First-principles data

## Si, substitutional N impurity neighboring a substitutional Sn impurity, charge 0, spin 1/2, about C3v symmetry, nucleus: Si with 4 Si at 2.34 to 2.36 Å, 3.94 Å from the atom with the most spin, mean of 3 alike
HSE06 results
remark: the isotropic part lacks core polarization
isotropic ²⁹Si hyperfine coupling a: -20.7 MHz
axial ²⁹Si hyperfine coupling b (A∥ = a + 2b): -2.34 MHz

## the second transition state in the aqueous cleavage of the Si-O bond of Si(OH)3-OZr(OH)3 (a cluster model of a silicate of Zr) by water (helped by H3PO4), 3 further explicit waters, etchant at 1 mol/L, associative path; at this point: H transfer
ωB97M-V/SMD//B3LYP-D4 results
Si-O Wiberg bond order (bond to the leaving group): 0.62
intrinsic atomic orbital charge on the central Si: 1.88 e
intrinsic atomic orbital charge on the leaving O: -0.85 e